Computed values

## CoNi (P-6m2), (11-20) surface, 7.3 Å film
DFT-LDA results
remark: doubtful: it includes the strain energy of another functional's geometry
surface energy σ: 3.5 J m⁻²

## Ta5Cr (Cmmm), (010) surface, 13.6 Å film
HISS+SOC results
remark: doubtful: it includes the strain energy of another functional's geometry
surface energy σ: 2.8 J m⁻²

## antifluorite K2Po, (111) slab, slab thickness = 9.6 Å
r²SCAN+D4 results
remark: doubtful: it includes the strain energy of another functional's geometry
surface energy σ: 0.2 J m⁻²

## rhombohedral In5As2Sb3 (#166), (11-20) slab, slab thickness = 8.2 Å
r²SCAN results
remark: doubtful: it includes the strain energy of another functional's geometry
surface energy σ: 0.4 J m⁻²

## TiIr2 (Cmmm), (100) surface, 7.7 Å film
PET-MAD-S 1.6 (machine-learned potential) results
surface energy σ: 3.1 J m⁻²

## tetragonal Mn2B (#140), (100) slab, slab thickness = 10.0 Å
PET-OMat-S (machine-learned potential) results
surface energy σ: 3.6 J m⁻²

## ZrTiSi (I4/mmm), (001) surface, 14.7 Å film
HSE12s results
remark: doubtful: it includes the strain energy of another functional's geometry
surface energy σ: 1.8 J m⁻²

## tetragonal NiIr4Ru4 (#139), (110) slab, slab thickness = 11.3 Å
r²SCAN results
surface energy σ: 3.4 J m⁻²

## tetragonal RhIrLaAs2 (#129), (100) slab, slab thickness = 6.5 Å
MACE-MPA-0 (machine-learned potential) results
surface energy σ: 0.9 J m⁻²

## monoclinic Pt2La3Si4 (#12), (001) slab, slab thickness = 8.3 Å
vdW-DF-cx results
remark: doubtful: it includes the strain energy of another functional's geometry
surface energy σ: 1.4 J m⁻²

## hexagonal SnAg3 (#194), (0001) slab, slab thickness = 7.1 Å
PET-MAD-S 1.6 (machine-learned potential) results
surface energy σ: 0.7 J m⁻²

## tetragonal NbSiSb (#129), (101) slab, slab thickness = 6.6 Å
HISS results
remark: doubtful: it includes the strain energy of another functional's geometry
surface energy σ: 1.9 J m⁻²

## W2CoPt (I4/mmm), (100) surface, 7.5 Å film
r²SCAN results
surface energy σ: 3.2 J m⁻²

## orthorhombic Al2MgBaSi (#44), (100) slab, slab thickness = 9.0 Å
r²SCAN+D3(BJ) results
remark: doubtful: it includes the strain energy of another functional's geometry
surface energy σ: 0.9 J m⁻²

## Sr4Zn (I4/m), (101) surface, 7.5 Å film
BEEF-vdW results
remark: doubtful: it includes the strain energy of another functional's geometry
surface energy σ: 0.5 J m⁻²

## rhombohedral Ga3ZnCo4 (#166), (11-20) slab, slab thickness = 10.0 Å
MACE-MPA-0 (machine-learned potential) results
surface energy σ: 1.6 J m⁻²

## tetragonal SrBaTe2 (#123), (110) slab, slab thickness = 6.8 Å
MACE-MPA-0 (machine-learned potential) results
surface energy σ: 0.2 J m⁻²

## tetragonal In5YCa4 (#123), (110) slab, slab thickness = 8.0 Å
HSE results
remark: doubtful: it includes the strain energy of another functional's geometry
surface energy σ: 0.7 J m⁻²

## rhombohedral CuNi (#166), (10-11) slab, slab thickness = 4.3 Å
PET-OMat-S (machine-learned potential) results
surface energy σ: 1.9 J m⁻²

## hexagonal CuNbSe2 (#186), (11-20) slab, slab thickness = 7.0 Å
BEEF-vdW results
remark: doubtful: it includes the strain energy of another functional's geometry
surface energy σ: 0.9 J m⁻²

## tetragonal RhIr2 (#123), (110) slab, slab thickness = 7.6 Å
rev-vdW-DF2 results
remark: doubtful: it includes the strain energy of another functional's geometry
surface energy σ: 3.3 J m⁻²

## tetragonal CaSrO2 (#123), (110) slab, slab thickness = 7.4 Å
GGA-PBEsol results
surface energy σ: 0.6 J m⁻²

## tetragonal PtRu (#129), (110) slab, slab thickness = 7.6 Å
GGA-PBEsol results
surface energy σ: 2.9 J m⁻²

## orthorhombic La3GeS2 (#71), (001) slab, slab thickness = 12.5 Å
r²SCAN+SOC results
surface energy σ: 0.9 J m⁻²